* HfMoN2 in P-6m2, no. 187, +2.25% shear deformation between [11-20] and [0001]: PBEsol mean distance to the closest neighbouring atom 2.171 Å, shortest Hf–neighbor distance in the first coordination shell 2.266 Å, maximum first-shell bond length around hafnium 2.319 Å
* Sc5AlN6 in Cm, no. 8, fixed Ga5AlN6 cell: PBEsol mean distance to the closest neighbouring atom 1.992 Å, average Sc-site bond length (4 nearest neighbors) 2.097 Å
* RhCo in R-3m, +1.6% uniaxial strain along [0001], other dimensions held: PBEsol mean distance to the closest neighbouring atom 2.594 Å, shortest Co–neighbor distance in the first coordination shell 2.594 Å, maximum first-shell bond length around cobalt 2.604 Å
* Ge7Si3 in R3m, no. 160, ε_biax = +1% in the (11-20) plane, all other strains zero: PBE mean distance to the closest neighbouring atom 2.445 Å, shortest Ge–neighbor distance in the first coordination shell 2.446 Å, maximum first-shell bond length around germanium 2.515 Å
* Nb5V2C3N4 in Imm2, no. 44, ε_biax = +2.4% in the (001) plane, all other strains zero: PBEsol mean distance to the closest neighbouring atom 2.156 Å, shortest C–neighbor distance in the first coordination shell 2.148 Å, maximum first-shell bond length around carbon 2.223 Å
* ScGe2SbTe5 in P3m1, -3% biaxial strain in the (0001) plane, other dimensions held: rev-vdW-DF2 mean distance to the closest neighbouring atom 2.887 Å, shortest Sb–neighbor distance in the first coordination shell 2.937 Å, maximum first-shell bond length around antimony 3.220 Å
* CaCu5 in P6/mmm, on the lattice of CaZn5: PBEsol mean distance to the closest neighbouring atom 2.658 Å, d_avg (Cu site to first-shell neighbours) 2.602 Å
* Ta4GeC3 in P-43m, on the lattice of Ti4GeC3: PBE mean distance to the closest neighbouring atom 2.122 Å, average Ta-site bond length (3 nearest neighbors) 2.070 Å
* Ta3VW2N6 in Pmm2, +3% biaxial strain in the (001) plane, other dimensions held: r2SCAN mean distance to the closest neighbouring atom 2.207 Å, shortest N–neighbor distance in the first coordination shell 2.200 Å, maximum first-shell bond length around nitrogen 2.273 Å
* Cd2SnSiN4 in Pc, on the lattice of Zn2SnSiN4: PBE mean distance to the closest neighbouring atom 1.883 Å, average Cd-site bond length (4 nearest neighbors) 2.178 Å
* Si3CGe2 in P3m1, -4.5% biaxial strain in the (0001) plane, other dimensions held: PBEsol mean distance to the closest neighbouring atom 2.105 Å, shortest Ge–neighbor distance in the first coordination shell 2.264 Å, maximum first-shell bond length around germanium 2.339 Å
* Si3N4 in Fd-3m, on the lattice of Ge3N4: LDA mean distance to the closest neighbouring atom 1.919 Å, d_avg (Si site to first-shell neighbours) 1.957 Å
* 2H-CuAlO2 in P63/mmc, no. 194, ε_biax = +2% in the (0001) plane, all other strains zero: PBEsol mean distance to the closest neighbouring atom 1.880 Å, shortest Cu–neighbor distance in the first coordination shell 1.863 Å, maximum first-shell bond length around copper 1.863 Å
* delta-MoN in P63mc, no. 186, uniaxially strained by -4.5% along [0001], zero transverse strain: PBEsol mean distance to the closest neighbouring atom 2.098 Å, shortest N–neighbor distance in the first coordination shell 2.088 Å, maximum first-shell bond length around nitrogen 2.147 Å
* RbO3Cl in R3m, no. 160, uniaxially strained by +1.6% along [1-100], zero transverse strain: PBE mean distance to the closest neighbouring atom 1.821 Å, shortest Rb–neighbor distance in the first coordination shell 3.064 Å, maximum first-shell bond length around rubidium 3.221 Å
* BaFe2PAs in I4mm, no. 107, uniaxially strained by +3.6% along [110], zero transverse strain: r2SCAN mean distance to the closest neighbouring atom 2.459 Å, shortest Ba–neighbor distance in the first coordination shell 3.383 Å, maximum first-shell bond length around barium 4.266 Å
* WS2, atomically thin sheet, uniaxial strain εxx = +0.5%, x ∥ shortest lattice vector: r2SCAN mean distance to the closest neighbouring atom 2.408 Å, thickness between the outermost atoms 3.114 Å, shortest W–neighbor distance in the first coordination shell 2.408 Å, maximum first-shell bond length around tungsten 2.412 Å, resulting in-plane strain in the transverse direction -0.117 %
* Cd2PI in R3m, no. 160, ε_biax = +1.5% in the (0001) plane, all other strains zero: PBEsol mean distance to the closest neighbouring atom 2.600 Å, shortest P–neighbor distance in the first coordination shell 2.440 Å, maximum first-shell bond length around phosphorus 2.546 Å
* Th2SbO2I in P4mm, on the lattice of Th2AsO2I: PBEsol mean distance to the closest neighbouring atom 2.654 Å, average Sb-site bond length (13 nearest neighbors) 3.434 Å
* WMoS2Te2 in P-6m2, no. 187, +3.6% shear deformation between [11-20] and [1-100]: rev-vdW-DF2 mean distance to the closest neighbouring atom 2.570 Å, shortest S–neighbor distance in the first coordination shell 2.435 Å, maximum first-shell bond length around sulfur 2.469 Å
* CoAl in Pmm2, no. 25, uniaxially strained by -2.25% along [001], zero transverse strain: PBE mean distance to the closest neighbouring atom 2.401 Å, shortest Al–neighbor distance in the first coordination shell 2.357 Å, maximum first-shell bond length around aluminum 3.064 Å
* BaLa2Cu2O6 in I4/mmm, no. 139, fixed SrLa2Cu2O6 cell: PBEsol mean distance to the closest neighbouring atom 2.094 Å, average Ba-site bond length (8 nearest neighbors) 2.680 Å
* TiCrN2 in Pmm2, on the lattice of TiWN2: PBEsol mean distance to the closest neighbouring atom 2.126 Å, average Cr-site bond length (6 nearest neighbors) 2.129 Å
* NbW2Mo in Pmmm, no. 47, +2.25% shear deformation between [100] and [001]: PBEsol mean distance to the closest neighbouring atom 2.726 Å, shortest W–neighbor distance in the first coordination shell 2.726 Å, maximum first-shell bond length around tungsten 2.784 Å